crystal & space group & case & method & remark & result \\
\hline
Pt$_5$PdCu$_6$ & P2/m, monoclinic & - & PBEsol+DMFT & - & computed band gap 0.0 eV \\
LaYP2 & R-3m & neutral Y vacancy, 28-atom cell & HISS & - & density of states within about 0.4 eV of the Fermi energy 0.344 states/eV per atom \\
Cu$_2$C$_3$S$_3$ & P$\bar{1}$, triclinic & - & LDA & - & density of states within about 0.4 eV of the Fermi energy 0.242 states/eV per atom \\
Ni$_2$Sn$_3$ & R$\bar{3}$c, rhombohedral & - & GGA-PBEsol & doubtful: the cell is unstable against strain in DFT & c$_{11}$ 81.62 GPa; c$_{12}$ 122.2 GPa; c$_{13}$ 89.97 GPa; c$_{33}$ 126.4 GPa; c$_{44}$ 32.79 GPa \\
MgCd3STe3 & R3m & neutral Cd vacancy (next to 1 S and 3 Te), 32-atom cell, from the pure elements & r²SCAN & - & formation enthalpy 3.1 eV \\
Pd$_6$InSb & P4/mmm, tetragonal & neutral In on the Sb site (InSb), 32-atom cell, from the pure elements & HSE & doubtful: it includes the strain energy of another functional's geometry & formation enthalpy 0.1 eV \\
ordered Ba$_{0.5}$Ca$_{0.5}$Al$_2$Se$_2$Te$_2$ & C222, orthorhombic & - & r2SCAN+D3(BJ) & - & computed band gap 2.5 eV \\
Co$_4$Al$_3$Ge & Pmmm, orthorhombic & - & LDA & - & density of states within about 0.4 eV of the Fermi energy 0.573 states/eV per atom; spin polarisation near the Fermi level 18.71 %; largest atomic spin magnetic moment 0.416 μ_B \\
AgZn$_2$GaSe$_4$ & Pm, monoclinic & - & HISS & - & computed widest gap in the density of states around E$_F$ 0.957 eV; computed energy gap between occupied and unoccupied states 0.957 eV \\
Au$_3$Ag$_4$ (010) surface & Immm, orthorhombic & 8.2 Å film & r²SCAN & - & mean nearest-neighbor separation 2.866 Å; geometric slab thickness excluding atomic radii 6.214 Å; smallest interatomic separation 2.849 Å \\
CdZrF6 & Fm-3m & (001) surface, 8.4 Å film & HSEsol & - & computed band gap 7.7 eV \\
Mg2Zn3S4Te & R3m & (11-20) surface, 5.9 Å film & GGA-PBEsol & - & electron affinity χ 3.4 eV \\